Computed values

P substituting for S in InGaSSe (C2/m) (1 in 6) was studied in LDA (remark: doubtful: it includes the strain energy of another functional's geometry), where its energy of substitution equals 1.98 eV.
Within HSE06, a boron-on-nitrogen substitution in BaCo2N2 (I4/mcm) (substituted fraction x = 1/12) is found to have an energy of substitution of 1.03 eV.